Calculated properties

Q: What does optB88-vdW give for Co2NiCuAl4 [Amm2, #38]?
A: The average DOS within approximately ±0.4 eV of the Fermi level is 0.491 states/eV per atom.

Q: What does r2SCAN+D3(BJ)+SOC give for V3Mo [Fm-3m, #225]?
A: The average DOS within approximately ±0.4 eV of the Fermi level is 1.333 states/eV per atom.

Q: What does r²SCAN give for the (100) surface of Sr4Sb2N [I4/mmm] (12.6 Å film)?
A: The average DOS within approximately ±0.2 eV of the Fermi level is 0.752 states/eV per atom.

Q: What does LDA give for KReF6 [Fm-3m]?
A: The average DOS within approximately ±0.4 eV of the Fermi level is 0.531 states/eV per atom, the spin polarization near the Fermi level is 97.78 % and the maximum site-projected spin moment is 1.440 μB.

Task: estimate the GGA-PBEsol result for the neutral S vacancy (site 1 of 2) in Y8Ge3PS4 [R-3m, #166] (32-atom cell, from the pure elements).
Answer: formation energy E_f 4.71 eV

Q: What does HSEsol give for Pt2Cu5Ge [Pbam]?
A: The computed E_gap is 0.00 eV.

Q: What does r²SCAN give for a Cd atom occupying an In lattice site (site 6 of 6) in In6P2AsSb3 [Pmm2, #25] (1 in 12)?
A: The unit cell dimension a is 4.412 Å, the length of lattice vector b is 4.375 Å, the lattice constant c is 19.02 Å, the mean distance between the dopant and its 4 nearest neighbours is 2.708 Å and the volumetric strain based on volume per atom is -0.395 %.

Q: What does HSE give for RhNi5Cu6 [P2/m, #10]?
A: The computed E_gap is 0.00 eV.